## δ′-NbN [P63/mmc], F substituting for N, 1 in 18
SOGGA results
remark: doubtful: it includes the strain energy of another functional's geometry
substitution energy: 2.2 eV

## Ti₆Ge₂Si [P31m, no. 157], As replacing Si (As_Si), 1 out of 6
LDA results
remark: doubtful: it includes the strain energy of another functional's geometry
substitution energy: -0.8 eV

## La₂Pt₄Al₃Si [P-4m2, no. 115], Au replacing Pt (Au_Pt) (site 1 of 3), 1 out of 16
PET-OMat-S (machine-learned potential) results
substitution energy: 0.9 eV

## InGa₃As₃Sb [P3m1, no. 156], Si replacing Ga (Si_Ga) (next to 1 As and 3 Sb), 1 out of 12
r2SCAN+SOC results
remark: doubtful: it includes the strain energy of another functional's geometry
substitution energy: 1.3 eV

## CrN2 [P63/mmc], V substituting for Cr, 1 in 18
GAM results
substitution energy: -0.9 eV

## Ge2Si5C [Cm], B substituting for Si (site 4 of 5), 1 in 30
PET-MAD-S 1.6 (machine-learned potential) results
substitution energy: 1.6 eV

## NiAl2O4 [I41/amd], Mo substituting for Al, 1 in 8
LDA results
remark: doubtful: it includes the strain energy of another functional's geometry
substitution energy: 4.0 eV

## MgTiCu₄In₂ [P4/mmm, no. 123], Pd replacing Cu (Pd_Cu), 1 out of 16
PET-OMat-S (machine-learned potential) results
substitution energy: -1.1 eV